DFT results

amorphous oxide of Ga and Zn in the atomic ratio 1:1, Ga atom (with a share of the trapped electrons; neighbours O at 1.86, 1.87 and 1.89 Å; nearest metal Ga at 2.58 Å; 2.88 Å from the defect) at interstitial H (charge -1; as a hydroxyl; nearest metals Zn at 2.6 Å, Ga at 2.6 Å, Zn at 2.7 Å, Zn at 2.8 Å and Ga at 2.9 Å) / r2SCAN meta-GGA (remark: not checked against measurements; a learned potential made the glass; metals trap two of the electrons; without the cell's charged background, about 0.2 eV higher per unit of positive charge; with the core hole its sign may differ) / Ga 1s XPS binding energy shift (initial-state approximation) referenced to the mean of all Ga sites in the defect-free film -0.05 eV / initial-state contribution to the Ga 1s binding energy shift, referenced to the same atom with no defect present -0.03 eV
amorphous-phase Ga₂O₃, Ga atom (bonded to 5 O; 3.89 Å from the defect) at interstitial H (charge +1; as a hydroxyl; nearest metals Ga at 2.4 Å, Ga at 2.5 Å, Ga at 3.0 Å, Ga at 3.1 Å and Ga at 3.2 Å) / r2SCAN meta-GGA (remark: not checked against measurements; a learned potential made the glass; without the cell's charged background, about 0.2 eV higher per unit of positive charge; with the core hole its sign may differ) / Ga 1s XPS binding energy shift (initial-state approximation) referenced to the mean of all Ga sites in the defect-free film -0.01 eV / initial-state contribution to the Ga 1s binding energy shift, referenced to the same atom with no defect present 0.13 eV
amorphous indium gallium zinc oxide with an atomic ratio of In:Ga:Zn = 3:2:1, Ga atom (bonded to 4 O; 2.44 Å from the defect) at interstitial H (charge -1; as a hydroxyl; nearest metals Ga at 2.4 Å, In at 2.8 Å, In at 3.0 Å, In at 3.2 Å and Ga at 3.2 Å) / r2SCAN meta-GGA (remark: not checked against measurements; a learned potential made the glass; it may ionize in a larger cell; metals trap two of the electrons, and in HSE06 such forms are almost never as stable as charge +1; includes a lasting rearrangement of the glass; without the cell's charged background, about 0.2 eV higher per unit of positive charge; with the core hole its sign may differ) / Ga 1s XPS binding energy shift (initial-state approximation) referenced to the mean of all Ga sites in the defect-free film -0.27 eV / initial-state contribution to the Ga 1s binding energy shift, referenced to the same atom with no defect present -0.38 eV
amorphous indium gallium zinc oxide with an atomic ratio of In:Ga:Zn = 2:3:1, Ga atom (neighbours O at 1.86, 1.89, 2.01 and 2.17 Å; H at 1.62 Å; nearest metal In at 3.28 Å; 1.62 Å from the defect) at an O vacancy holding one H (charge -1; as H on metal; the missing O was bonded to 2 In and 2 Ga; nearest metals Ga at 1.8 Å, In at 2.4 Å, Ga at 2.5 Å, In at 3.1 Å and In at 3.3 Å) / r2SCAN meta-GGA (remark: not checked against measurements; a learned potential made the glass; it may ionize in a larger cell; metals trap two of the electrons, and in HSE06 such forms are almost never as stable as charge +1; without the cell's charged background, about 0.2 eV higher per unit of positive charge; with the core hole its sign may differ) / Ga 1s XPS binding energy shift (initial-state approximation) referenced to the mean of all Ga sites in the defect-free film 0.33 eV / initial-state contribution to the Ga 1s binding energy shift, referenced to the same atom with no defect present 0.07 eV